Simulation summary

tetragonal LiAlO₂ in #92, (001)-oriented surface, film thickness 4.7 Å
functional: RPBE
calculated direct band gap: 3.628 eV

monoclinic BiSb₅Te₉ in #8, two-dimensional (2D) nanosheet, 1-layer slab
functional: r2SCAN+D3(BJ)
calculated direct band gap: 1.042 eV